DFT results

| crystal | symmetry | system | method | cell volume per atom [Å³ per atom] |
|---|---|---|---|---|
| NbMoRu$_{6}$ | P4/mmm | +3% biaxial strain in the (001) plane | PW91 | 15.0 |